First-principles data

orthorhombic Ca₂PdPtSn₄ [Amm2] was studied in r²SCAN, where its electrons per atom (filled shells, Pd 4d) equals 9.4, its band centre from the Fermi level (filled shells, Pd 4d) equals -3.66 eV, its electrons per atom (filled shells, Pt 5d) equals 9.1, its band centre from the Fermi level (filled shells, Pt 5d) equals -3.77 eV, its electrons per atom (filled shells, Sn 5s) equals 1.6 and its band centre from the Fermi level (filled shells, Sn 5s) equals -7.55 eV.
Within r²SCAN, InAm2SbO7 [Imma] is found to have a volume of 13.5 Å³ per atom.
Within r²SCAN, tetragonal Ca₂Lu₂Sn₂O [I4/mmm] is found to have a field gradient Vzz (Ca) of 0.44 ×10²¹ V/m², a field gradient's asymmetry (Ca) of 0.00, a quadrupole coupling size (Ca) of 0.433 MHz, a highest NQR line (Ca) of 0.093 MHz, a field gradient Vzz (Lu) of -9.68 ×10²¹ V/m² and a field gradient's asymmetry (Lu) of 0.14.
Within r2SCAN+U, NH4NaMnP2O7·3H2O [Cc] is found to have an elastic constant (C11) of 95.2 GPa, an elastic constant (C12) of 28.6 GPa, an elastic constant (C13) of 31.6 GPa, an elastic constant (C22) of 70.4 GPa, an elastic constant (C23) of 28.6 GPa and an elastic constant (C33) of 87.1 GPa.
ScRhGa [Pnma] was studied in r²SCAN, where its absorption of a small sphere in water (400 to 700 nm) equals 14 μm²/μm³ and its absorption of a small sphere in water (700 to 1350 nm) equals 5.3 μm²/μm³.
orthorhombic La₂Ni₂ZnGa₃ [Cmmm] was studied in r²SCAN, where its permittivity at 633 nm (ε1) equals -1.8 and its permittivity at 633 nm (ε2) equals 16.
Within r²SCAN, monoclinic HfAs₈O₁₈ [C2/c] is found to have a distance to the next valence band of 0.00 eV.
orthorhombic Hf₂O [Pnnm] was studied in r²SCAN, where its reflectance (450 nm) equals 40 %, its reflectance (550 nm) equals 43 %, its reflectance (633 nm) equals 45 % and its reflectance (650 nm) equals 45 %.
Within r²SCAN, orthorhombic YbMnGe [Pnma] is found to have a theoretical band gap of 0.00 eV.
Within r2SCAN+rVV10, monoclinic Cs₃Pr₂NdSe₆ [C2/m] is found to have an electron mass (along b) of 0.45 m_e, an electron mass (along a) of 0.45 m_e and an electron mass (normal to the ab plane) of 0.62 m_e.
Within r²SCAN, orthorhombic CaAgGa₃ [Cmcm] is found to have a plasma frequency of 5.44 eV, a rms Fermi velocity of 8.50 ×10⁵ m/s, a resistivity times mean free path of 15.1 ×10⁻¹⁶ Ω m², a lowest plasma frequency of 5.06 eV, a highest plasma frequency of 5.81 eV and a resistivity times mean free path along best axis of 13.8 ×10⁻¹⁶ Ω m².
Within r²SCAN, tetragonal AcIrAsO [P4/nmm] is found to have a states at the Fermi level per eV per atom of its element (Ac 6d) of 0.17, a states at the Fermi level per eV per atom of its element (Ac 5f) of 0.078, a states at the Fermi level per eV per atom of its element (Ir 5d) of 0.40, a states at the Fermi level per eV per atom of its element (As 4s) of 0.010, a states at the Fermi level per eV per atom of its element (As 4p) of 0.34 and a states at the Fermi level per eV per atom of its element (O 2p) of 0.037.
Within r2SCAN+rVV10, orthorhombic Rb₂NiPt₂S₄ [Fmmm] is found to have a distance to the next valence band of 0.30 eV.
Within r2SCAN+rVV10, monoclinic Ag₂CdSnTe₃S [Cm] is found to have a bulk modulus of 46 GPa.
Within r²SCAN, monoclinic NdP₅ [P2₁/m] is found to have an electron mass (at 11° from [101]) of 0.34 m_e, an electron mass (at 7° from [10−1]) of 0.48 m_e and an electron mass (along b) of 1.0 m_e.
orthorhombic SrAgScTe₃ [Pnma] was studied in r2SCAN+rVV10, where its nearest neighbours (Ag–Te) equals 2.80 Å, its nearest neighbours (Sc–Te) equals 2.91 Å and its nearest neighbours (Sr–Te) equals 3.30 Å.
monoclinic Cs₂KNpO₄ [P2/m] was studied in r²SCAN, where its energy above hull equals 46 meV/atom, its cohesive energy equals 4.64 eV/atom, its density equals 6.13 g/cm³ and its formation energy with spin-orbit coupling equals -2.409 eV/atom.
monoclinic Sr₂Zn₃(PO₄)₂(TeO₃)₂ [P2₁/c] was studied in r²SCAN, where its field gradient Vzz (Te) equals -48.4 ×10²¹ V/m² and its field gradient's asymmetry (Te) equals 0.17.
Within r²SCAN, Y4MnS7 [Cm] is found to have a mean electron effective mass of 0.64 electron masses.
orthorhombic VWMo₆ [Cmmm] was studied in r²SCAN, where its mean Bader basin volume (V) equals 10.7 Å³, its mean Bader basin volume (W) equals 17.1 Å³ and its mean Bader basin volume (Mo) equals 15.9 Å³.
monoclinic Ce₂InBr₈ [C2/m] was studied in HSE06, where its theoretical band gap equals 0.68 eV.
Within r²SCAN, tetragonal Rh₄Ir₄Pt₅ [I4/m] is found to have a mean Bader charge (Rh) of 0.18 e, a mean Bader charge (Ir) of 0.03 e and a mean Bader charge (Pt) of -0.17 e.
Within r²SCAN, triclinic Ag₉Si₂O₈(NO₃) [P1] is found to have a mean Bader charge (Ag) of 0.62 e, a mean Bader charge (Si) of 3.29 e, a mean Bader charge (N) of 0.88 e and a mean Bader charge (O) of -1.19 e.
Rb4NaNp3O12 [I4/mmm] was studied in r2SCAN+U, where its energy above hull equals 0.0 meV/atom and its density equals 6.48 g/cm³.